[CCSD(T)//ωB97X-D3(BJ)] gaseous PtS, name: platinum monosulfide (remark: not checked against measurements; includes a large, rough spin-orbit shift): vertical first electron affinity = 2.16 eV, EA_ad = 2.19 eV, vertical electron detachment energy of the anion = 2.23 eV
[PBE0-D3(BJ)//ωB97X-D3(BJ)] gaseous GaHI2, name: hydridodiiodogallium (remark: not checked against measurements; probably a little low, as the bonds to iodine come out too short): vertical first electron affinity = 0.55 eV, vertical electron detachment energy of the anion = 2.52 eV
[B2GP-PLYP-D3(BJ)//ωB97X-D3(BJ)] gaseous Co(allyl)(CO), name: (allyl)(carbonyl)cobalt (remark: not checked against measurements; spin-contaminated; an electronic state is unsure): vertical first electron affinity = 0.05 eV
[CCSD(T)//ωB97X-D3(BJ)] gaseous SbI, name: antimony monoiodide (remark: not checked against measurements; probably a little low, as the bonds to iodine come out too short): vertical first electron affinity = 1.50 eV, vertical electron detachment energy of the anion = 1.64 eV
[ωB97M-V//ωB97X-D3(BJ)] gaseous InHI2, name: hydridodiiodoindium (remark: not checked against measurements; probably a little low, as the bonds to iodine come out too short): vertical first electron affinity = 0.63 eV, vertical electron detachment energy of the anion = 2.68 eV
[r²SCAN-D4//ωB97X-D3(BJ)] gaseous LuCl, name: lutetium monochloride (remark: not checked against measurements; includes a large, rough spin-orbit shift): vertical first electron affinity = 0.55 eV
[CCSD(T)//ωB97X-D3(BJ)] gaseous AlHI2, name: hydridodiiodoaluminium (remark: not checked against measurements): vertical first electron affinity = 0.33 eV, EA_ad = 1.34 eV, vertical electron detachment energy of the anion = 2.24 eV
[PBE0-D3(BJ)//ωB97X-D3(BJ)] gaseous GeI3, name: triiodogermyl radical (remark: not checked against measurements; probably a little low, as the bonds to iodine come out too short): vertical first electron affinity = 2.91 eV, vertical electron detachment energy of the anion = 3.91 eV